Formula, Symmetry, System, Functional, Remark, Result
"bare Si0.5Ge0.5(100) surface, buckled-dimer p(2×2) phase", -, "etch step (*Ge)2(*SiCl)GeCl → (*Ge)2GeCl2 + *Si (Cl moving from its neighbour; once the site has reacted with 1 Cl2), 1.22 nm² cell", HSE06-D3(BJ)//r2SCAN+rVV10, "its k-points omit Γ, so the gap may be too wide; one random arrangement of the alloy", "calculated E_g of the thin slab before reaction, surface states included 1.05 eV; pre-reaction highest occupied energy level of the slab with respect to vacuum -5.85 eV; pre-reaction lowest unoccupied energy level of the slab with respect to vacuum -4.80 eV; calculated transition-state bandgap of the thin slab with surface states 1.03 eV"
4H-silicon carbide, -, "Ag replacing Si (Ag_Si), 4H polytype, charge 0, spin 3/2, on the hexagonal site of Si, about C3v symmetry, nucleus: C with 4 Si at 1.87 to 1.89 Å, 4.78 Å from the atom with the most spin, mean of 6 alike", r2SCAN on HSE06 geometries, in a test radical the isotropic part was over 25% off the all-electron value, isotropic ¹³C hyperfine coupling constant 5.38 MHz; anisotropic ¹³C HFC A_aniso (A∥ = A_iso + 2A_aniso) 1.74 MHz
"In adatom on freestanding h-BN monolayer with a B vacancy, biaxially stretched by 6%", -, -, RPBE on r2SCAN+rVV10 geometries, not checked against measurements; leaving the opening costs more, penetration barrier through the sheet from the landing site 0.03 eV
ZrN, Fm-3m, "Fe on N's site, rich limits set by the pure elements or spontaneous vacancies, ignoring other compounds", PBEsol on r2SCAN geometries, not checked against measurements, "solution energy of Fe under Zr-rich conditions, relative to bulk Fe 2.76 eV; solution energy of Fe under N-rich conditions, relative to bulk Fe 5.73 eV"
Au atom occupying an Zr site in amorphous ZrB2, -, mean over sites, r²SCAN, not checked against measurements; a learned potential made the glass, substitution energy relative to bulk Au and bulk Zr 2.89 eV
InN(0001) surface with spectator H adatoms away from the reaction site, -, "reaction N2H4(g) + CH3* → N2H3* + CH4(g) (exchange with a surface group; the molecule's H atom bonds to the surface group's C atom, and the rest of the molecule stays on the surface) at a surface In atom, H on three top atoms in four, a neighbouring In bears H, 1.30 nm² cell", rev-vdW-DF2//r2SCAN+rVV10, not checked against measurements; its electronic state is in doubt, reaction energy from separated reactants to separated products -0.47 eV; desorption energy of the gas-phase product 0.20 eV
S_1 on Au(111), -, -, transition-state theory on r2SCAN+rVV10, this method missed its lab check on barriers, site-to-site jump frequency per path along the easiest direction at 25 °C 58000 s⁻¹; site-to-site jump frequency per path along the easiest direction at 100 °C 2.3e+06 s⁻¹; site-to-site jump frequency per path along the easiest direction at 250 °C 1.6e+08 s⁻¹; site-to-site jump frequency per path along the easiest direction at 400 °C 1.6e+09 s⁻¹
"Cl-doped 2H-WSe2 (P63/mmc, 6.25% of Se sites substituted, 2.0×10²¹ cm⁻³)", -, "bulk layered crystal, periodic array of neutral dopants, at the undoped r2SCAN+rVV10 lattice, no spin-orbit coupling", HSE06 on r2SCAN+rVV10 geometries, not checked against measurements, energy shift on doping of the lowest component of the split conduction band minimum -0.499 eV; unfolded spectral weight of the lowest component of the split conduction band minimum 20 %; shift of the second-lowest split CBM level upon doping -0.205 eV; spectral weight carried by the second-lowest level arising from the conduction-band-edge splitting 44 %; energy shift due to doping of the third-lowest-lying level of the split conduction band bottom -0.106 eV; w_3 of the split conduction band minimum 17 %